[r²SCAN] CoAuZn5 (P4/mmm): resistivity × MFP, worst axis = 21.2 ×10⁻¹⁶ Ω m²